Q: What does WC give for RhCuAl2 (Fm-3m)?
A: The formation energy is -0.63 eV/atom.